DFT results

We ran PBEsol on HSE06 geometries on Fe on La's site in hexagonal La2O3 [P-3m1] (charge 0, spin 5/2, about C3v symmetry, nucleus: La with 7 O at 2.33 to 2.74 Å, 3.36 Å from the atom with the most spin, mean of 3 alike) (remark: hardly checked against measurements for such a metal; the isotropic part lacks core polarization) and found that its isotropic HFCC for lanthanum-139 is 8.54 MHz and its b(¹³⁹La) (A∥ = a_iso + 2b) is 1.09 MHz.